First-principles data

compound, space group, case, theory, remark, minimum Ta–Al distance at maximum stress among atoms that are neighbors in the unstrained crystal [Å], d_max(Ta–Al) at peak stress over pairs that are neighbors at zero strain [Å], smallest aluminum–aluminum separation at maximum stress between atoms that were neighbours at zero strain [Å], longest Al–Al bond length at peak stress (bonds as defined in the unstrained crystal) [Å]
tetragonal tantalum trialuminide, I4/mmm, "D022 lattice held at a constant hydrostatic tension of 2 GPa and strained in tension along [001], other stresses relaxed, stress and strain counted from the hydrostatically loaded state", r2SCAN meta-GGA, past the first instability in r2SCAN, 2.68, 3.27, 2.68, 3.27